WMoO6 (P-1) by r²SCAN+U with the gap of HSE06, with independent particles -> film extinction coefficient at 248 nm 1.56, Re(ñ) of the film at 248 nm 2.81
SnTaS2 (#194) by r²SCAN, with independent particles -> film extinction coefficient at 248 nm 1.58, Re(ñ) of the film at 248 nm 2.71
LiAgIn2Te4 (#82) by r²SCAN+rVV10 with the gap of HSE06, with independent particles -> film extinction coefficient at 248 nm 1.86, Re(ñ) of the film at 248 nm 2.63
LiZnTiVN4 (#82) by r²SCAN with the gap of HSE06, with independent particles -> film extinction coefficient at 248 nm 1.51, Re(ñ) of the film at 248 nm 2.84
Sn2OIF (Ccc2) by r²SCAN with the gap of HSE06, with independent particles -> film extinction coefficient at 248 nm 1.77, Re(ñ) of the film at 248 nm 2.77
Zr5Ta2Nb5O5N15 (#8) by r²SCAN with the gap of HSE06, with independent particles -> film extinction coefficient at 248 nm 1.63, Re(ñ) of the film at 248 nm 2.82
Ti2VO6 (P42/mnm) by r²SCAN+rVV10 with the gap of HSE06, with independent particles -> film extinction coefficient at 248 nm 1.03, Re(ñ) of the film at 248 nm 3.36
PtS2 (#166) by r²SCAN+D4 with the gap of HSE06, with independent particles -> film extinction coefficient at 248 nm 2.04, Re(ñ) of the film at 248 nm 1.92
δ-Sb2Te by r²SCAN+D4, with independent particles -> film extinction coefficient at 248 nm 2.01, Re(ñ) of the film at 248 nm 0.95
Zr3N4 (#62) by r²SCAN with the gap of HSE06, with independent particles -> film extinction coefficient at 248 nm 1.47, Re(ñ) of the film at 248 nm 2.99
RhVO4 (#78) by r²SCAN with the gap of HSE06, with independent particles -> film extinction coefficient at 248 nm 1.47, Re(ñ) of the film at 248 nm 2.67
Zr4N4SeBr2 (#166) by r²SCAN+D4 with the gap of HSE06, with independent particles -> film extinction coefficient at 248 nm 1.16, Re(ñ) of the film at 248 nm 3.29